Simulation summary

With r²SCAN, we obtain for LiIn₃F₆ (No. 225) a convex hull distance ΔE_hull of 74 meV/atom, an atomisation energy per atom of 3.85 eV atom⁻¹ and a crystallographic density D_x of 5.26 g/cm³. With r2SCAN+U+rVV10, we obtain for Li2MnGeBr6 (R3) a hole effective mass in the ab plane of 1.7 mₑ and a hole effective mass along c of 3.1 mₑ.